Simulation summary

Compound & Space group & Theory & Remark & Result & experiment \\
\hline
GaSb & Pa-3 & optB88-vdW & doubtful: it includes the strain energy of another functional's geometry & formation energy -0.05 eV atom⁻¹ & GaSb (F-43m): formation enthalpy = -9.9 kcal/mol (298 K) \\
NbRuZn$_{2}$ & P4/mmm & PET-MAD-S 1.6 (machine-learned potential) & without LO-TO splitting & highest phonon wavenumber at q = 0 (without LO–TO splitting) 256 cm⁻¹ & - \\
Mg2Zn3S2SeTe2 & Cm & PBEsol+D3(BJ) & - & formation energy -0.72 eV atom⁻¹ & - \\
PtSe$_{2}$O$_{8}$ & C2/m & rVV10 & doubtful: it relaxed to a cell whose proportions differ from the given one's by over 8% & bulk elastic modulus 21 GPa & - \\